First-principles data

SCAN run on Sc3InN4 (Fmmm), neutral In vacancy, 32-atom cell, from the pure elements (remark: doubtful: it includes the strain energy of another functional's geometry) finished: formation enthalpy = 5.27 eV
DFT (PBEsol) run on Pd2InAs (Pmn2_1, #31), (100) facet, 7.1 Å thick film finished: mean density of states in a window of roughly ±0.2 eV centred on EF = 0.442 states/eV per atom